{"compound": "Ti(N(CH3)2)4 adsorbed on Si-terminated C54-TiSi2(111) precovered with 8.8 Cl per nm²", "system": "slab cell with a surface area of 1.82 nm²", "method": "rev-vdW-DF2", "remark": "this method missed its lab check on clean surfaces; the surface itself rearranges; an adsorbed state may be short-lived; only a state on top of the layer, and a chemisorbed one may have been missed; may include a further rebuilding of the surface", "adsorption energy (negative if bound) [eV]": -0.76}